First-principles data

According to HSE06+SOC, a neutral Se vacancy (next to 1 Mo and 2 Nb) in a sheet of NbMo2Se6 (supercell size: 27 atoms) has a theoretical maximum bandgap in the neighbourhood of the Fermi energy of 0.699 eV, a net spin magnetization integrated over the cell of 0.997 μB, a maximum atom-resolved spin moment of 0.329 μB and a largest magnitude of the atomic orbital moment μL of 0.093 μB.
At the DD-r2SCANH level, a vanadium-on-Po substitution in Rb2PoCl6 (space group No. 87) (1 in every 4 substituted) (remark: doubtful) shows a theoretical maximum bandgap in the neighbourhood of the Fermi energy of 3.465 eV.
According to B1WC, AcHgO6I (space group P312) has a theoretical maximum bandgap in the neighbourhood of the Fermi energy of 2.909 eV and a theoretical energy separation between the highest filled and lowest empty states of 2.909 eV.
According to SCAN, the neutral Se self-interstitial in WMo3Se5Te3 (space group No. 6) (supercell size: 24 atoms) (remark: doubtful: the cell, or its vacuum, may be too small for this result) has a theoretical maximum bandgap in the neighbourhood of the Fermi energy of 0.396 eV and a theoretical energy separation between the highest filled and lowest empty states of 0.396 eV.